r²SCAN ΔSCF run on amorphous multicomponent oxide with In, Ga and Zn cations in a mole ratio of 2:1:3, In atom (with a share of the trapped electrons; neighbours O at 2.12, 2.37, 2.39, 2.40 and 2.50 Å; nearest metal Zn at 2.70 Å; 2.66 Å from the defect) at interstitial H (charge -1; as a hydroxyl; nearest metals Zn at 2.5 Å, Zn at 2.5 Å, In at 2.7 Å, Ga at 2.7 Å and Zn at 3.2 Å) (remark: not checked against measurements; a learned potential made the glass; it may ionize in a larger cell; metals trap two of the electrons, and in HSE06 such forms are almost never as stable as charge +1; without the cell's charged background, about 0.2 eV higher per unit of positive charge) finished: ΔBE(In 3d) relative to the In mean in the defect-free film = -0.65 eV
HSE06 ΔSCF on r²SCAN geometries run on amorphous In-Ga-Zn oxide (In:Ga:Zn = 10:1:1), In atom (neighbours O at 2.08, 2.12, 2.13 and 2.25 Å; H at 1.76 Å; nearest metal In at 3.14 Å; 1.76 Å from the defect) at an O vacancy holding one H (charge +1; as H on metal; the missing O was bonded to 2 In and 1 Ga; nearest metals In at 1.8 Å, In at 2.2 Å, Ga at 2.8 Å, In at 3.2 Å and In at 3.6 Å) (remark: not checked against measurements; a learned potential made the glass; without the cell's charged background, about 0.2 eV higher per unit of positive charge) finished: ΔBE(In 3d) relative to the In mean in the defect-free film = 0.38 eV
HSE06 ΔSCF on r²SCAN geometries run on amorphous multicomponent oxide with In, Ga and Zn cations in a mole ratio of 3:2:1, In atom (neighbours O at 2.07, 2.13, 2.18, 2.21, 2.26 and 2.31 Å; nearest metal In at 2.96 Å; 2.97 Å from the defect) at interstitial H (charge +1; as a hydroxyl; nearest metals In at 2.6 Å, In at 2.7 Å, In at 2.7 Å, Ga at 2.8 Å and In at 3.0 Å) (remark: not checked against measurements; a learned potential made the glass; without the cell's charged background, about 0.2 eV higher per unit of positive charge) finished: ΔBE(In 3d) relative to the In mean in the defect-free film = 0.04 eV
r²SCAN ΔSCF run on amorphous multicomponent oxide with In, Ga and Zn cations in a mole ratio of 3:1:1, In atom (with a share of the trapped electrons; neighbours O at 2.12, 2.16, 2.31 and 2.39 Å; nearest metal Zn at 3.13 Å; 1.86 Å from the defect) at an O vacancy (charge 0; the missing O was bonded to 4 In; nearest metals In at 1.9 Å, In at 2.3 Å, In at 2.6 Å, In at 2.6 Å and In at 2.8 Å) (remark: not checked against measurements; a learned potential made the glass; it may ionize in a larger cell) finished: ΔBE(In 3d) relative to the In mean in the defect-free film = -0.58 eV